Simulation summary

Within r2SCAN+rVV10//rev-vdW-DF2, the step with initial state cyclo[CCHCHCHCH]* and final state CHCHCHCHC* on Ru (0001) (remark: not checked against measurements) is found to have a reaction energy (each species adsorbed separately) of -1.05 eV.
Within rev-vdW-DF2//r2SCAN+rVV10, the etch step *MoCl + *Cl → MoCl2(g) (the Mo is an adatom, and takes Cl from the terrace) on Mo(110) with a terrace Cl coverage of 0.9 nm⁻² (A = 1.12 nm² per surface cell) (remark: not checked against measurements; the initial surface has a lower form; the open-shell product is less sure) is found to have a reaction energy (to the separated products) of 5.86 eV.